Q: What does r²SCAN+rVV10 give for CdIn2SiAs4 (I-42m)?
A: The energy spacing of the two uppermost valence bands is 0.02 eV.

Task: estimate the r²SCAN+rVV10 result for TlI3 (thallium triiodide) (Pnma).
Answer: energy spacing of the two uppermost valence bands 0.00 eV

Q: What does r2SCAN give for zeolite SSZ-24 (SiO2) (P6/mcc)?
A: The energy spacing of the two uppermost valence bands is 0.00 eV.

Q: What does r²SCAN+rVV10 give for C18H17ClO2S (P-1)?
A: The energy spacing of the two uppermost valence bands is 0.24 eV.

Task: estimate the r²SCAN+rVV10 result for C20H15N3O (P-1).
Answer: energy spacing of the two uppermost valence bands 0.00 eV

Task: estimate the r²SCAN+rVV10 result for SnIBr (tin(II) bromide iodide) (P3m1).
Answer: energy spacing of the two uppermost valence bands 1.09 eV

Task: estimate the r2SCAN result for Sr3La4O9 (R3).
Answer: energy spacing of the two uppermost valence bands 0.12 eV

Q: What does r²SCAN+rVV10 give for TeSe (P1)?
A: The energy spacing of the two uppermost valence bands is 0.03 eV.

Task: estimate the r²SCAN+rVV10 result for FrTbTe2 (R-3m).
Answer: energy spacing of the two uppermost valence bands 0.00 eV

Task: estimate the r²SCAN+rVV10 result for ordered Mg0.2Hg0.8S (I-4m2).
Answer: energy spacing of the two uppermost valence bands 0.00 eV

Q: What does r2SCAN give for BaAl2O4 (P212121)?
A: The energy spacing of the two uppermost valence bands is 0.00 eV.

Task: estimate the r²SCAN+rVV10 result for C10H8N2O2S (P-1).
Answer: energy spacing of the two uppermost valence bands 0.06 eV

Q: What does r2SCAN give for Y2TiMoO8 (I-4)?
A: The energy spacing of the two uppermost valence bands is 0.00 eV.

Q: What does r2SCAN give for Rb2ZnSi2O6 (C2221)?
A: The energy spacing of the two uppermost valence bands is 0.00 eV.

Q: What does r²SCAN+rVV10 give for NaLi2BiBr6 (R3)?
A: The energy spacing of the two uppermost valence bands is 0.34 eV.

Q: What does r²SCAN+rVV10 give for C5H7N3O3 (P21/c)?
A: The energy spacing of the two uppermost valence bands is 0.00 eV.

Q: What does r2SCAN give for Sb5O6(PO4) (P212121)?
A: The energy spacing of the two uppermost valence bands is 0.00 eV.

Task: estimate the r2SCAN result for Li3SbS3 (lithium thioantimonite) (Pna21).
Answer: energy spacing of the two uppermost valence bands 0.00 eV

Task: estimate the r²SCAN+rVV10 result for C4H10I3NZr (P-1).
Answer: energy spacing of the two uppermost valence bands 0.24 eV

Q: What does r2SCAN give for Al5C3N (P63/mmc)?
A: The energy spacing of the two uppermost valence bands is 0.00 eV.

Task: estimate the r2SCAN result for RaLa2H8 (Immm).
Answer: energy spacing of the two uppermost valence bands 0.68 eV

Task: estimate the r²SCAN+rVV10 result for KPdPaTe3 (Cmcm).
Answer: energy spacing of the two uppermost valence bands 0.07 eV

Q: What does r2SCAN give for Li6Pd2O7 (P-1)?
A: The energy spacing of the two uppermost valence bands is 0.11 eV.

Task: estimate the r²SCAN+rVV10 result for AlSCl (C2/m).
Answer: energy spacing of the two uppermost valence bands 0.25 eV

Task: estimate the r2SCAN result for Ag2GeSeS2 (Cmc21).
Answer: energy spacing of the two uppermost valence bands 0.03 eV

Task: estimate the r²SCAN+rVV10 result for C8H14INO2Si (P21).
Answer: energy spacing of the two uppermost valence bands 0.00 eV

Task: estimate the r2SCAN result for Cs3Ca2F7 (I4/mmm).
Answer: energy spacing of the two uppermost valence bands 0.00 eV

Task: estimate the r2SCAN result for Rh2UO6 (P42/mnm).
Answer: energy spacing of the two uppermost valence bands 0.00 eV

Q: What does r2SCAN give for CsLiSO3·2H2O (Cm)?
A: The energy spacing of the two uppermost valence bands is 0.87 eV.

Q: What does r²SCAN+rVV10 give for RbNaCa2Cl6 (R3)?
A: The energy spacing of the two uppermost valence bands is 0.00 eV.

Task: estimate the r2SCAN result for BaLaCuS3 (Pnma).
Answer: energy spacing of the two uppermost valence bands 0.00 eV

Task: estimate the r²SCAN+rVV10 result for Rb2LiVSe4 (Fddd).
Answer: energy spacing of the two uppermost valence bands 0.00 eV